Computed values

DFT (PBEsol) gives In substituting for Al in WFe2Al (P4/mmm) (1 in 8) a ΔE_sub of 1.89 eV.
rVV10 predicts that monoclinic HfSbS4 (C2/m) has a mean atomic volume of 23.7 Å3/atom.
DFT (PBEsol) predicts that monoclinic NiCu3Al2 (C2/m) has a DOS near EF (about ±0.4 eV) of 0.572 states/eV per atom.
DFT (PBEsol) predicts that a (010) film of ScAlO3 (about 8 Å thick (on the ordered crystal's own axes)) has an ionization potential of 5.46 eV.
HSE06+D3(BJ) gives a neutral selenium vacancy defect (VSe) (site 3 of 3) in trigonal Pt3TeS2Se3 (P3m1) (36-atom cell, from the pure elements) (remark: doubtful: it includes the strain energy of another functional's geometry) an energy of formation of 2.60 eV.
DFT (PBEsol) gives a (001)-oriented surface of A15 molybdenum (5.6 Å film) a work function φ of 4.18 eV. As measured, Mo (bcc, Im-3m) has a work function of 4.53 eV (single crystal, (001) face).
r2SCAN+rVV10 predicts that tetragonal Ta2CuAl5 (P4/mmm) has a DOS near EF (about ±0.4 eV) of 0.494 states/eV per atom.
DFT (PBEsol) predicts that a (001)-oriented surface of tetragonal ScMnGe (I4/mmm) (20.1 Å film) has a magnetic moment of 0.51 μ_B/atom.
vdW-DF3-opt2 gives a (100)-oriented surface of tetragonal MoPd3 (I4/mmm) (5.7 Å film) a work function φ of 5.03 eV.
HSE06 hybrid DFT gives orthorhombic Zr3PAs (Cmcm) a DOS near EF (about ±0.4 eV) of 0.401 states/eV per atom.
LAK predicts that tetragonal NbPd12Al3 (P4/mmm) has a DOS near EF (about ±0.4 eV) of 0.510 states/eV per atom.
DFT (PBEsol) gives monoclinic Na2ScSbSeS3 (Pm) a mean separation ⟨d⟩ between selenium and its 6 closest neighbors of 2.843 Å and a mean separation ⟨d⟩ between sulfur and its 6 closest neighbors of 2.785 Å.
optB88-vdW predicts that the (100) surface of Ir2Ni8Zn (C2/m) (12.2 Å film) (remark: doubtful: it includes the strain energy of another functional's geometry) has an E_surf of 3.23 J/m2.
DFT-LDA gives mercury replacing gold (HgAu) in tetragonal Pd3AuZn4 (P4/mmm) (1 in 4) a DOS near EF (about ±0.4 eV) of 0.287 states/eV per atom.
DFT-LDA predicts that a neutral In vacancy (site 2 of 2) in CaIn6Ga (P4/mmm) (32-atom cell, from the pure elements) (remark: doubtful: it includes the strain energy of another functional's geometry) has an energy of formation of 0.91 eV.
DFT (PBEsol) gives a (11-20)-oriented surface of rhombohedral ordered Mg0.4Zn0.6S0.2Se0.8 (R3m) (8.0 Å film) an electron affinity χ of 3.67 eV.
HSE03 gives a (10-11)-oriented surface of rhombohedral Ta7Ir6 (R-3m) (8.9 Å film) (remark: doubtful: it includes the strain energy of another functional's geometry) an E_surf of 3.01 J/m2.
r2SCAN meta-GGA gives the (10-10) surface of HfAgZn (P-62m) (6.7 Å film) a DOS near EF (about ±0.2 eV) of 0.702 states/eV per atom.
DFT (PBEsol) gives orthorhombic TiV2Si6 (C222) a DOS near EF (about ±0.2 eV) of 0.335 states/eV per atom, a G_Hill of 148.0 GPa, a Hill Young's modulus EH of 346.8 GPa, a Poisson's ratio (Voigt–Reuss–Hill average) of 0.171, a polycrystalline P-wave velocity of 9.047 km s⁻¹ and an isotropic aggregate VS of 5.697 km s⁻¹.
HSE03 gives a (110)-oriented surface of cubic Ra2SrPtO6 (Fm-3m) (12.1 Å film) a DOS near EF (about ±0.2 eV) of 0.341 states/eV per atom.
vdW-DF-cx gives a (110)-oriented surface of cubic Mg2AuAg (Fm-3m) (13.9 Å film) a DOS near EF (about ±0.2 eV) of 0.328 states/eV per atom.
r2SCAN meta-GGA gives a (001)-oriented surface of orthorhombic SrPtH4 (Immm) (14.0 Å film) an ionization potential of 6.22 eV.
DFT (PBEsol) predicts that a neutral carbon vacancy defect (VC) (next to 3 Ta and 3 W) in rhombohedral Hf2Ta2WC5 (R-3m) (40-atom cell) has a DOS near EF (about ±0.4 eV) of 0.279 states/eV per atom.
EAM (force field) gives triclinic Ta8Ag3Au (P1) (remark: doubtful: it relaxed to a cell whose proportions differ from the given one's by over 8%) a mean atomic volume of 18.3 Å3/atom.